Relaxed structures from a DFT study of Si on Ga's site at the Sb core of the 30° Shockley partial in GaSb (F-43m)

They can include metastable forms and reference structures, such as a clean host or a free molecule. Learned potentials proposed many of the starting structures, and made any amorphous part.

The defect in the dipole's cell (Ga287Sb288Si, charge +1), relaxed in r2SCAN:
576
Lattice="23.1983 -21.2788 1.0439 21.9976 21.2788 -0.9209 0 0 17.3492" pbc="T T T"
Sb 13.518 10.18 -0.387
Ga 31.081 11.067 -0.313
Sb 18.597 6.624 -0.194
Sb 26.135 6.626 -0.163
Ga 21.116 7.502 -0.161
Ga 28.631 7.505 -0.222
Sb 21.084 10.159 -0.175
Sb 28.597 10.157 -0.227
Ga 23.593 11.042 -0.17
Ga 16.044 11.054 -0.247
Sb 16.071 13.717 -0.218
Ga 26.094 14.585 -0.165
Sb 23.717 3.088 -0.076
Ga 18.704 3.969 -0.118
Ga 26.212 3.974 -0.105
Sb 23.593 13.699 -0.133
Ga 18.595 14.595 -0.143
Sb 26.121 17.242 -0.085
Sb 18.66 17.253 -0.055
Ga 21.182 18.153 -0.027
Sb 14.025 -0.47 0.145
Si 16.435 0.444 0.061
Ga 23.844 0.437 0.052
Ga 14.06 -3.165 0.304
Ga 29.067 -3.096 0.265
Sb 31.691 -7.501 0.434
Sb 34.228 -3.879 0.434
Ga 11.618 -6.826 0.499
Ga 34.21 -6.564 0.536
Sb 11.636 -4.206 0.505
Sb 9.085 -7.578 0.64
Ga 6.61 -3.133 0.771
Ga 36.775 -3.038 0.929
Sb 6.666 -0.454 0.928
Ga 4.224 0.482 1.044
Sb 44.598 -0.459 1.181
Ga 42.122 0.445 1.246
Sb 4.566 3.124 1.304
Sb 36.936 -0.393 1.406
Ga 7.118 3.995 1.374
Sb 7.176 6.655 1.478
Ga 37.319 4.052 1.622
Sb 37.355 6.69 1.657
Ga 9.711 7.506 1.692
Sb 12.349 3.054 1.831
Sb 34.833 3.217 1.825
Ga 32.364 7.561 1.798
Sb 32.342 10.2 1.826
Ga 12.255 11.097 1.754
Sb 14.819 6.623 1.855
Sb 29.89 6.633 1.937
Sb 17.313 10.175 1.935
Sb 10.385 -0.676 2.001
Ga 14.856 3.961 1.974
Ga 29.953 3.978 2.005
Sb 22.38 6.629 2.018
Ga 17.333 7.517 1.961
Ga 24.883 7.507 2.007
Sb 24.846 10.159 1.995
Ga 27.346 11.037 1.95
Ga 19.83 11.052 1.991
Sb 19.842 13.71 2.029
Sb 27.335 13.689 1.984
Ga 22.353 14.595 2.047
Sb 32.52 -0.438 2.132
Sb 19.957 3.104 2.081
Sb 27.467 3.088 2.068
Ga 22.464 3.98 2.082
Sb 22.403 17.252 2.135
Ga 24.909 18.151 2.111
Sb 25.133 -0.454 2.213
Ga 27.627 0.436 2.169
Ga 20.109 0.462 2.22
Ga 22.765 -17.266 2.348
Sb 17.595 -0.431 2.264
Ga 12.739 0.461 2.286
Sb 20.263 -18.168 2.382
Sb 22.831 -14.61 2.429
Ga 25.341 -13.724 2.44
Ga 22.832 -6.643 2.44
Sb 22.774 -3.988 2.373
Ga 17.743 -3.12 2.375
Ga 25.277 -3.106 2.375
Ga 17.849 -13.712 2.494
Sb 17.853 -11.062 2.521
Sb 25.367 -11.066 2.473
Ga 20.35 -10.18 2.474
Ga 27.881 -10.185 2.519
Sb 20.33 -7.525 2.458
Sb 27.876 -7.526 2.493
Ga 15.314 -6.677 2.537
Sb 15.269 -4.017 2.491
Sb 30.353 -3.979 2.478
Ga 32.863 -3.055 2.53
Ga 30.392 -6.638 2.576
Ga 10.342 -3.266 2.615
Sb 32.94 -11.094 2.685
Ga 12.85 -10.228 2.66
Sb 12.834 -7.583 2.694
Sb 35.478 -7.502 2.74
Ga 34.811 0.704 2.661
Ga 7.829 -6.714 2.826
Sb 7.845 -4.07 2.885
Ga 38.011 -6.654 2.983
Ga 8.116 0.458 2.991
Sb 38.066 -3.994 3.071
Ga 40.615 -3.128 3.167
Sb 3.056 -0.459 3.215
Ga 0.581 0.456 3.283
Sb 40.891 -0.474 3.4
Ga 38.424 0.391 3.503
Sb 8.43 3.073 3.528
Sb 38.54 3.083 3.733
Ga 36.113 7.555 3.846
Ga 10.989 3.893 3.929
Sb 10.993 6.58 3.893
Sb 13.52 10.174 3.947
Ga 33.629 4.168 3.985
Sb 33.591 6.775 3.979
Ga 13.517 7.493 4.002
Ga 31.095 11.05 4.021
Sb 18.603 6.638 4.147
Ga 28.639 7.516 4.111
Sb 28.6 10.166 4.109
Ga 16.041 11.061 4.091
Sb 16.061 13.726 4.123
Sb 16.156 3.105 4.177
Sb 31.211 3.09 4.158
Ga 18.674 3.986 4.227
Ga 26.212 3.971 4.231
Sb 26.144 6.625 4.172
Ga 21.118 7.514 4.18
Sb 21.091 10.169 4.161
Ga 23.599 11.051 4.167
Sb 23.606 13.708 4.202
Ga 18.586 14.596 4.201
Ga 26.11 14.594 4.171
Sb 26.159 17.254 4.247
Ga 31.278 0.408 4.312
Sb 23.719 3.09 4.261
Sb 18.641 17.253 4.296
Ga 21.16 18.152 4.317
Sb 28.806 -0.455 4.393
Sb 21.377 -0.449 4.39
Ga 23.871 0.439 4.367
Ga 16.267 0.468 4.434
Sb 23.998 -18.159 4.51
Ga 26.518 -17.259 4.525
Ga 21.51 -3.101 4.526
Ga 19.022 -17.274 4.57
Sb 19.083 -14.616 4.644
Sb 26.592 -14.602 4.613
Ga 21.581 -13.724 4.607
Sb 21.598 -11.066 4.64
Ga 24.103 -10.183 4.637
Sb 24.088 -7.526 4.62
Ga 19.071 -6.638 4.62
Ga 26.598 -6.649 4.646
Sb 19.014 -3.977 4.556
Sb 26.543 -3.994 4.568
Ga 29.051 -3.1 4.609
Sb 13.784 -0.48 4.554
Ga 29.114 -13.721 4.68
Sb 29.154 -11.057 4.703
Ga 16.605 -10.187 4.7
Sb 16.583 -7.536 4.692
Ga 14.004 -3.131 4.653
Sb 14.12 -11.09 4.795
Ga 31.679 -10.175 4.826
Sb 31.697 -7.5 4.77
Ga 11.546 -6.659 4.848
Sb 34.247 -3.881 4.768
Ga 34.219 -6.566 4.869
Sb 11.52 -3.986 4.863
Sb 9.072 -7.579 4.977
Ga 6.669 -3.142 5.102
Ga 36.818 -3.082 5.245
Sb 6.92 -0.476 5.207
Ga 34.9 0.698 5.175
Ga 4.417 0.454 5.334
Sb 44.513 -0.459 5.551
Ga 42.035 0.447 5.633
Sb 4.593 3.112 5.631
Sb 37.184 -0.464 5.689
Ga 7.132 3.985 5.693
Sb 7.189 6.649 5.802
Ga 37.346 4.057 5.917
Sb 37.365 6.694 5.991
Ga 9.719 7.505 6.022
Sb 34.876 3.196 6.074
Ga 12.257 11.097 6.088
Sb 12.317 3.031 6.189
Sb 14.8 6.625 6.209
Ga 32.356 7.571 6.182
Sb 32.34 10.207 6.185
Ga 14.838 3.962 6.306
Ga 29.942 3.982 6.305
Sb 29.882 6.637 6.276
Ga 17.322 7.513 6.298
Ga 24.884 7.505 6.339
Sb 17.311 10.172 6.27
Sb 24.844 10.157 6.331
Ga 19.83 11.049 6.327
Ga 27.343 11.031 6.29
Sb 27.326 13.681 6.329
Sb 32.746 -0.38 6.413
Sb 19.953 3.098 6.409
Sb 27.458 3.088 6.408
Ga 22.455 3.978 6.418
Sb 22.382 6.629 6.353
Sb 19.847 13.706 6.361
Ga 22.358 14.595 6.379
Ga 24.919 18.157 6.434
Sb 17.644 -0.452 6.55
Ga 20.122 0.45 6.539
Ga 27.569 0.434 6.549
Sb 22.413 17.252 6.46
Sb 25.086 -0.456 6.574
Sb 20.248 -18.166 6.725
Ga 22.754 -17.263 6.691
Sb 22.763 -3.986 6.713
Ga 17.751 -3.106 6.719
Ga 25.265 -3.106 6.714
Sb 22.825 -14.606 6.77
Ga 17.856 -13.708 6.826
Ga 25.334 -13.714 6.781
Sb 25.367 -11.057 6.811
Ga 20.349 -10.171 6.812
Sb 20.322 -7.515 6.797
Sb 27.885 -7.514 6.83
Ga 22.824 -6.641 6.781
Sb 15.275 -4.016 6.804
Sb 30.375 -3.956 6.809
Ga 12.556 0.429 6.772
Sb 17.854 -11.058 6.861
Ga 27.884 -10.175 6.859
Ga 15.318 -6.671 6.862
Ga 30.405 -6.621 6.909
Ga 32.892 -3.016 6.853
Sb 32.942 -11.095 7.02
Ga 12.849 -10.23 6.962
Sb 12.838 -7.589 6.958
Sb 35.474 -7.502 7.08
Ga 10.303 -3.261 7.141
Ga 7.819 -6.728 7.17
Ga 38.004 -6.65 7.334
Sb 7.815 -4.088 7.259
Sb 38.047 -3.987 7.438
Ga 40.591 -3.116 7.518
Sb 3.108 -0.451 7.478
Ga 7.933 0.482 7.498
Ga 0.631 0.457 7.561
Sb 10.283 -0.668 7.752
Sb 40.77 -0.453 7.796
Ga 38.282 0.481 7.942
Sb 8.388 3.093 7.885
Sb 38.512 3.14 8.085
Sb 10.982 6.588 8.234
Ga 36.11 7.559 8.18
Ga 10.966 3.904 8.269
Ga 33.643 4.004 8.297
Sb 33.626 6.661 8.304
Ga 13.505 7.509 8.344
Sb 13.517 10.184 8.288
Sb 28.593 10.153 8.448
Ga 16.044 11.057 8.428
Ga 31.076 11.062 8.361
Sb 16.172 3.093 8.498
Sb 31.177 3.118 8.484
Sb 18.609 6.643 8.48
Sb 26.133 6.624 8.512
Ga 21.121 7.517 8.514
Ga 28.628 7.502 8.453
Sb 21.09 10.17 8.5
Ga 23.597 11.048 8.505
Sb 16.072 13.719 8.456
Sb 23.594 13.704 8.542
Ga 18.596 14.596 8.531
Ga 26.094 14.587 8.51
Ga 31.401 0.474 8.555
Sb 23.712 3.086 8.599
Ga 18.674 3.993 8.552
Ga 26.206 3.972 8.57
Sb 26.119 17.243 8.589
Sb 18.661 17.254 8.62
Ga 21.183 18.154 8.648
Sb 21.336 -0.449 8.748
Sb 28.905 -0.446 8.69
Ga 23.827 0.434 8.727
Ga 16.454 0.456 8.732
Sb 24.009 -18.16 8.838
Ga 26.528 -17.261 8.85
Sb 14.016 -0.484 8.822
Ga 19.019 -17.269 8.916
Sb 26.598 -14.604 8.94
Ga 21.577 -13.719 8.947
Sb 19.001 -3.985 8.901
Sb 26.55 -3.983 8.902
Ga 21.495 -3.1 8.868
Ga 29.063 -3.095 8.939
Sb 19.079 -14.611 8.984
Ga 29.123 -13.731 9.009
Sb 21.598 -11.059 8.977
Sb 29.156 -11.065 9.037
Ga 16.592 -10.19 9.038
Ga 24.105 -10.177 8.976
Sb 16.566 -7.537 9.03
Sb 24.092 -7.52 8.955
Ga 19.058 -6.641 8.966
Ga 26.604 -6.64 8.981
Ga 14.031 -3.147 8.978
Sb 14.095 -11.07 9.132
Sb 31.691 -7.501 9.108
Sb 34.229 -3.88 9.108
Ga 31.679 -10.178 9.161
Ga 11.607 -6.833 9.174
Ga 34.212 -6.567 9.21
Sb 11.625 -4.218 9.181
Sb 9.077 -7.585 9.314
Ga 6.606 -3.131 9.446
Ga 36.776 -3.039 9.604
Sb 6.647 -0.453 9.607
Ga 4.211 0.482 9.72
Sb 44.6 -0.459 9.856
Ga 42.123 0.444 9.921
Sb 4.563 3.123 9.978
Ga 7.114 3.994 10.046
Sb 36.937 -0.394 10.081
Sb 7.176 6.654 10.152
Ga 37.319 4.052 10.296
Sb 37.355 6.69 10.332
Ga 9.71 7.507 10.364
Ga 12.256 11.096 10.431
Sb 12.355 3.05 10.5
Sb 34.834 3.217 10.499
Sb 14.812 6.642 10.537
Ga 32.363 7.559 10.472
Sb 32.341 10.198 10.5
Ga 14.857 3.986 10.615
Sb 29.889 6.632 10.612
Ga 17.331 7.523 10.631
Sb 17.314 10.18 10.61
Ga 27.344 11.036 10.625
Sb 10.361 -0.676 10.677
Sb 19.946 3.096 10.741
Sb 27.465 3.087 10.741
Ga 29.951 3.977 10.68
Sb 22.378 6.628 10.691
Ga 24.881 7.506 10.681
Sb 24.845 10.158 10.669
Ga 19.831 11.056 10.666
Sb 19.843 13.713 10.704
Sb 27.332 13.687 10.659
Ga 22.354 14.597 10.722
Sb 32.519 -0.439 10.805
Ga 27.617 0.434 10.846
Ga 22.449 3.976 10.753
Sb 22.404 17.253 10.81
Ga 24.91 18.152 10.787
Sb 25.121 -0.453 10.891
Ga 12.724 0.443 10.926
Ga 20.095 0.449 10.917
Ga 22.765 -17.265 11.022
Sb 22.766 -3.984 11.046
Sb 17.609 -0.449 10.971
Sb 20.263 -18.168 11.056
Sb 22.831 -14.609 11.102
Ga 25.341 -13.723 11.114
Sb 25.366 -11.065 11.146
Ga 20.347 -10.171 11.15
Sb 20.323 -7.514 11.135
Ga 22.827 -6.639 11.116
Ga 17.748 -3.102 11.069
Ga 25.27 -3.104 11.051
Ga 17.848 -13.711 11.169
Sb 17.852 -11.061 11.195
Ga 27.881 -10.184 11.193
Sb 27.875 -7.525 11.166
Ga 15.311 -6.669 11.208
Ga 30.391 -6.638 11.249
Sb 15.271 -4.013 11.152
Sb 30.351 -3.979 11.151
Ga 32.863 -3.056 11.204
Ga 12.849 -10.228 11.334
Ga 10.333 -3.266 11.285
Ga 34.811 0.703 11.333
Sb 32.94 -11.094 11.36
Sb 12.833 -7.585 11.365
Sb 35.479 -7.503 11.416
Ga 7.825 -6.717 11.5
Sb 7.84 -4.073 11.56
Ga 38.012 -6.655 11.658
Sb 38.067 -3.994 11.746
Ga 8.106 0.454 11.665
Ga 40.616 -3.128 11.842
Sb 3.053 -0.458 11.895
Ga 0.578 0.456 11.961
Sb 40.892 -0.474 12.075
Ga 38.425 0.391 12.178
Sb 8.424 3.07 12.2
Sb 38.54 3.082 12.407
Ga 36.113 7.554 12.52
Ga 10.983 3.895 12.58
Sb 10.991 6.581 12.567
Sb 13.519 10.175 12.631
Ga 33.629 4.168 12.66
Sb 33.591 6.775 12.654
Ga 13.514 7.494 12.683
Ga 31.095 11.049 12.695
Sb 16.155 3.101 12.825
Sb 31.211 3.089 12.832
Sb 18.602 6.636 12.817
Sb 26.144 6.624 12.846
Ga 28.638 7.515 12.786
Sb 21.09 10.168 12.836
Sb 28.599 10.165 12.783
Ga 16.041 11.06 12.768
Ga 23.598 11.05 12.842
Sb 16.061 13.726 12.8
Ga 26.11 14.594 12.846
Sb 23.717 3.089 12.931
Ga 18.672 3.984 12.885
Ga 26.21 3.97 12.905
Ga 21.116 7.513 12.851
Sb 23.606 13.707 12.877
Ga 18.586 14.596 12.877
Sb 26.159 17.254 12.923
Ga 31.278 0.408 12.984
Sb 18.641 17.253 12.972
Ga 21.16 18.151 12.993
Sb 28.806 -0.456 13.066
Sb 21.374 -0.449 13.08
Ga 23.869 0.439 13.056
Ga 16.265 0.463 13.095
Sb 23.997 -18.16 13.184
Ga 19.022 -17.274 13.244
Ga 26.517 -17.259 13.2
Sb 19.013 -3.975 13.242
Sb 26.543 -3.995 13.241
Ga 21.51 -3.101 13.207
Sb 13.783 -0.484 13.204
Sb 19.083 -14.616 13.318
Sb 26.592 -14.602 13.287
Ga 21.581 -13.724 13.281
Sb 21.597 -11.066 13.312
Ga 24.103 -10.183 13.311
Sb 24.087 -7.527 13.292
Ga 19.069 -6.637 13.308
Ga 26.598 -6.65 13.32
Ga 14.003 -3.135 13.31
Ga 29.051 -3.1 13.283
Ga 29.114 -13.72 13.353
Sb 29.154 -11.057 13.376
Ga 16.605 -10.187 13.374
Sb 16.581 -7.536 13.362
Sb 31.697 -7.5 13.444
Sb 34.247 -3.881 13.442
Sb 14.12 -11.091 13.469
Ga 31.679 -10.175 13.5
Ga 11.546 -6.661 13.519
Ga 34.219 -6.566 13.544
Sb 11.52 -3.988 13.53
Sb 9.071 -7.58 13.651
Ga 6.67 -3.144 13.777
Ga 34.9 0.697 13.847
Ga 36.818 -3.082 13.919
Sb 6.923 -0.477 13.885
Ga 4.42 0.453 14.013
Sb 44.513 -0.459 14.229
Ga 42.034 0.447 14.31
Sb 4.592 3.112 14.305
Sb 37.184 -0.464 14.363
Ga 7.131 3.987 14.364
Sb 7.187 6.65 14.476
Ga 37.346 4.056 14.592
Sb 34.876 3.195 14.748
Sb 37.365 6.693 14.666
Ga 9.716 7.506 14.695
Ga 12.255 11.099 14.766
Sb 12.305 3.038 14.853
Ga 14.831 3.937 14.947
Sb 14.804 6.609 14.892
Ga 32.356 7.571 14.857
Sb 17.309 10.166 14.946
Sb 32.34 10.207 14.86
Ga 29.943 3.983 14.979
Sb 22.381 6.628 15.025
Sb 29.883 6.637 14.95
Ga 17.323 7.506 14.97
Ga 24.885 7.505 15.014
Sb 24.845 10.157 15.006
Ga 19.828 11.045 15.002
Ga 27.344 11.032 14.965
Sb 19.846 13.703 15.037
Sb 27.329 13.682 15.003
Sb 32.747 -0.38 15.086
Sb 19.958 3.101 15.071
Sb 27.46 3.088 15.081
Ga 22.464 3.978 15.09
Ga 22.357 14.593 15.054
Sb 22.413 17.251 15.136
Ga 24.919 18.156 15.11
Ga 27.578 0.435 15.225
Ga 20.13 0.461 15.236
Sb 25.098 -0.458 15.251
Sb 17.621 -0.444 15.261
Sb 20.248 -18.167 15.4
Ga 22.754 -17.264 15.365
Sb 22.825 -14.608 15.443
Sb 22.77 -3.991 15.386
Ga 17.746 -3.124 15.415
Ga 25.272 -3.109 15.39
Ga 12.568 0.44 15.407
Ga 17.856 -13.709 15.501
Ga 25.334 -13.715 15.455
Sb 17.855 -11.06 15.534
Sb 25.367 -11.058 15.484
Ga 20.351 -10.179 15.487
Ga 27.884 -10.176 15.533
Sb 20.327 -7.524 15.473
Sb 27.886 -7.515 15.504
Ga 15.319 -6.682 15.534
Ga 22.828 -6.645 15.456
Sb 15.271 -4.024 15.466
Sb 30.376 -3.957 15.483
Ga 32.892 -3.016 15.526
Ga 12.85 -10.232 15.636
Sb 12.837 -7.59 15.63
Ga 30.406 -6.622 15.583
Sb 32.941 -11.095 15.696
Sb 35.473 -7.501 15.757
Ga 7.823 -6.727 15.845
Ga 10.311 -3.262 15.808
Sb 7.821 -4.085 15.934
Ga 38.003 -6.65 16.009
Sb 38.046 -3.987 16.113
Ga 40.59 -3.116 16.193
Sb 3.111 -0.452 16.155
Ga 0.633 0.456 16.239
Ga 7.954 0.484 16.168
Sb 10.313 -0.669 16.428
Sb 40.768 -0.453 16.471
Ga 38.281 0.481 16.617
Sb 8.39 3.097 16.558
Sb 38.512 3.14 16.759
Ga 10.965 3.908 16.942
Sb 10.981 6.59 16.91
Ga 36.111 7.559 16.855
Ga 33.644 4.004 16.971
Sb 33.627 6.661 16.978
Ga 13.506 7.503 17.02
Ga 31.407 0.475 17.229
Sb 16.181 3.056 17.184
Sb 31.177 3.118 17.158
Sb 21.354 -0.455 17.421
Sb 28.913 -0.447 17.364
Sb 24.01 -18.16 17.513
Ga 26.529 -17.261 17.525
Ga 21.508 -3.108 17.543
Ga 19.018 -17.27 17.59
Sb 26.598 -14.605 17.615
Ga 21.579 -13.723 17.622
Sb 24.097 -7.524 17.63
Ga 19.062 -6.658 17.642
Sb 19.015 -3.999 17.576
Sb 26.556 -3.986 17.577
Sb 19.079 -14.612 17.659
Ga 29.122 -13.731 17.684
Sb 21.601 -11.065 17.651
Sb 29.155 -11.065 17.712
Ga 16.593 -10.194 17.713
Ga 24.107 -10.181 17.651
Sb 16.566 -7.54 17.705
Ga 26.607 -6.642 17.656
Sb 14.096 -11.07 17.806
Ga 31.678 -10.178 17.836
